Calculated properties

compound  space group  theory  independent-particle electronic dielectric constant  polarization-dependent absorption edge shift [eV]  photovoltaic efficiency limit for an absorber thickness of 500 nm [%]  linear absorption coefficient at a wavelength of 589 nm [per μm]
AgBa2PI2  P63/mmc  r2SCAN+rVV10 with independent particles and HSE06's gap  5.93  0.99  27.3  6.41